First-principles data

## rhombohedral silver bismuth diselenide (R-3m)
PET-MAD-S 1.6 (machine-learned potential) results
formation energy: -0.3 eV/atom
experimental value: AgBiSe2 (P-3m1): formation enthalpy = -94.1 kJ/mol (298 K, EMF)

## Al$_{3}$As$_{2}$Ga$_{3}$Sb$_{4}$ (Cm)
SCAN results
remark: doubtful: it includes the strain energy of another functional's geometry
formation energy: -0.3 eV/atom

## PdPtSi$_{2}$ (Pmn2$_{1}$)
DFT-r2SCAN results
formation energy: -0.6 eV/atom

## CrN$_{3}$TiW (P-3m1)
DFT-PBEsol results
formation energy: -0.9 eV/atom

## CrW3CN3 (P3m1)
PET-OMat-S (machine-learned potential) results
formation energy: -0.3 eV/atom

## AlF$_{6}$KNa$_{2}$ (Fm-3m)
PET-MAD-S 1.6 (machine-learned potential) results
formation energy: -3.3 eV/atom

## B2 AuMg (Pm-3m)
AM05 results
formation energy: -0.6 eV/atom

## AsNb$_{3}$P$_{2}$ (Cm), Cm-type order, 25% pairs of dissimilar atoms
DFT-r2SCAN results
remark: doubtful: it includes the strain energy of another functional's geometry
formation energy: -1.0 eV/atom

## CHf$_{2}$N$_{3}$Ti$_{2}$ (R-3m)
DFT-PBEsol results
formation energy: -1.7 eV/atom

## IrS2 (Pnnm)
MACE-MPA-0 (machine-learned potential) results
formation energy: -0.3 eV/atom
experimental value: IrS2 (Pnma): formation enthalpy = -34.6 kcal/mol (298 K)

## C$_{2}$SiTi (R3m)
DFT-PBEsol results
formation energy: -0.1 eV/atom

## AlAuSSe (Pmn2$_{1}$)
DFT-PBE results
remark: doubtful: it includes the strain energy of another functional's geometry
formation energy: -0.4 eV/atom

## HfSSe (P-3m1), P-3m1 order with 38% unlike pairs
PBE+D3(BJ) results
formation energy: -1.5 eV/atom

## Ir$_{2}$NiSi$_{4}$Ta (Pm)
DFT-PBE results
formation energy: -0.3 eV/atom

## cobalt monosilicide (P6$_{3}$/mmc), starting model isostructural with NiAs
DFT-PBEsol results
formation energy: -0.4 eV/atom
experimental value: CoSi (cubic, P213): formation enthalpy = -100.5 kJ/mol

## CuLaMo$_{2}$O$_{6}$ (P4/mmm)
DFT-PBE results
formation energy: -1.8 eV/atom

## O$_{4}$SiZr (R-3m)
DFT-r2SCAN results
remark: doubtful: it includes the strain energy of another functional's geometry
formation energy: -2.6 eV/atom
experimental value: O4SiZr (phase not stated): formation enthalpy = -2033.4 kJ/mol (298 K)

## CoF$_{8}$In$_{2}$ (P2$_{1}$/c)
PBE+U results
formation energy: -2.6 eV/atom

## CMo$_{2}$Si (R-3m)
vdW-DF-cx results
remark: doubtful: it includes the strain energy of another functional's geometry
formation energy: -0.1 eV/atom

## AlGaO$_{3}$ (Cm)
DFT (LDA) results
formation energy: -2.9 eV/atom

## N$_{3}$TaVW (Amm2)
DFT-r2SCAN results
formation energy: -1.0 eV/atom

## LiNaS$_{2}$ (P3m1)
PET-OMat-S (machine-learned potential) results
formation energy: -0.9 eV/atom

## KCuIn (F-43m)
DFT-PBE results
formation energy: 0.3 eV/atom

## Co$_{4}$ErSi (P-6m2)
DFT-PBE results
formation energy: -0.3 eV/atom